| compound | case | functional | remark | C_Q (e²qQ/h) of ¹⁷O [MHz] |
|---|---|---|---|---|
| amorphous InGaZnO4 (a-InGaZnO4) | O atom (bonded to 3 In and 1 Zn at 2.02 to 2.30 Å), defect-free quenched configuration #3 | r2SCAN with semicore states | such values missed their lab check; a learned potential made the glass | 2.25 |